First-principles data

rhombohedral CdMgZn4O6 in R3, #146 | DFT (PBEsol) | density 5.471 g/cm^3 | ⟨dNN⟩ 1.986 Å | length of lattice vector a 5.725 Å | c 15.86 Å | average distance between Zn and its 4 nearest neighbours 1.987 Å | average distance between Mg and its 4 nearest neighbours 1.962 Å
monoclinic ordered In0.5Ga0.5Sb0.875As0.125 in Pm, #6 | DFT (PBE) | density 5.325 g/cm^3 | ⟨dNN⟩ 2.721 Å | length of lattice vector a 7.805 Å | unit-cell parameter b 4.511 Å | c 14.98 Å | β (conventional cell) 100.0 degrees
rocksalt zinc oxide in Fm-3m, #225 | DFT (PBE) | density 6.662 g/cm^3 | ⟨dNN⟩ 2.165 Å | average distance between Zn and its 6 nearest neighbours 2.165 Å; vs experiment: density 6.91 g/cm³ (rock salt)
monoclinic Al3NP2 in Pm, #6 | r2SCAN meta-GGA | density 2.639 g/cm^3 | ⟨dNN⟩ 2.091 Å | length of lattice vector a 6.239 Å | unit-cell parameter b 3.600 Å | c 8.794 Å | β (conventional cell) 91.18 degrees
monoclinic ordered CaZr0.5Ti0.5O3 in C2/m, #12 | DFT (PBE) | density 4.215 g/cm^3 | ⟨dNN⟩ 2.064 Å | length of lattice vector a 9.612 Å | unit-cell parameter b 5.635 Å | c 5.594 Å | β (conventional cell) 125.0 degrees
monoclinic ordered Hf0.25Zr0.25Ti0.5O2 in Cm, #8 | DFT (PBEsol) | density 5.417 g/cm^3 | ⟨dNN⟩ 1.958 Å | length of lattice vector a 10.81 Å | unit-cell parameter b 3.875 Å | c 7.742 Å | β (conventional cell) 111.1 degrees
SrPbMgMoO6 in I-4 | DFT (PBEsol) | density 6.888 g/cm^3 | ⟨dNN⟩ 2.067 Å | length of lattice vector a 5.553 Å | c 7.989 Å | average distance between Sr and its 12 nearest neighbours 2.800 Å | average distance between Pb and its 12 nearest neighbours 2.800 Å
cubic Ti2RuOs in Fm-3m, #225 | DFT (PBEsol) | density 11.29 g/cm^3 | ⟨dNN⟩ 2.644 Å | length of lattice vector a 6.106 Å | average distance between Os and its 8 nearest neighbours 2.644 Å | average distance between Ru and its 8 nearest neighbours 2.644 Å
trigonal Al2InGa3Sb6 in P31m, #157 | DFT (PBEsol) | density 5.166 g/cm^3 | ⟨dNN⟩ 2.665 Å | length of lattice vector a 7.561 Å | c 7.197 Å | average distance between In and its 4 nearest neighbours 2.801 Å | average distance between Al and its 4 nearest neighbours 2.652 Å
Na3Au in Fm-3m | r2SCAN meta-GGA | density 4.645 g/cm^3 | ⟨dNN⟩ 3.137 Å | length of lattice vector a 7.245 Å | average distance between Au and its 8 nearest neighbours 3.137 Å | average distance between Na and its 8 nearest neighbours 3.137 Å
monoclinic ordered AlP0.5Sb0.25As0.25 in Pm, #6 | DFT (PBEsol) | density 3.292 g/cm^3 | ⟨dNN⟩ 2.419 Å | average distance between As and its 4 nearest neighbours 2.464 Å | average distance between Sb and its 4 nearest neighbours 2.582 Å
CsCl-type LiAg in Pm-3m, #221 | DFT (PBEsol) | density 6.279 g/cm^3 | ⟨dNN⟩ 2.702 Å | average distance between Li and its 8 nearest neighbours 2.702 Å | average distance between Ag and its 8 nearest neighbours 2.702 Å; vs experiment: density 5.99 g/cm³ (CsCl type)